Simulation summary

compound & system & theory & remark & result \\
\hline
amorphous InGaZnO$_{4}$ bearing 6.9 OH groups per square nanometer & Zn atom (bonded to 2 Cl, and to 2 O of the surface) of intact adsorbed ZnCl2, adsorption density 0.86 nm⁻² & r²SCAN ΔSCF on r²SCAN+rVV10 geometries & its lab check passed, but had no case like this; one small patch, and a learned potential made the glass; the surface is metastable, as it has a lower form; a bond of the surface opens & Zn 2p3/2 core-level shift with respect to the substrate line 1.21 eV; initial-state Zn 2p3/2 chemical shift referenced to the substrate signal 1.08 eV; final-state (screening) contribution to the Zn 2p3/2 binding energy shift from the substrate line 0.13 eV \\
ZnO(0001) (wurtzite, hydroxylated, 5.6 bridging OH/nm²) & surface Zn atom (bonded to 5 O; 1.0 Å below the adsorbate-free surface's top heavy atom; one of 2 alike) beside the adsorbed product of the step OH* + aniline → NHPh* + H2O, adsorption density 0.92 nm⁻² & PBEsol ΔSCF on r²SCAN+rVV10 geometries & the slab has an unscreened polarization field; the slab's own field lowers the top's lines by roughly 0.2 eV against the substrate's; the product may have lower forms & Zn 2p3/2 core-level shift with respect to the substrate line 0.00 eV \\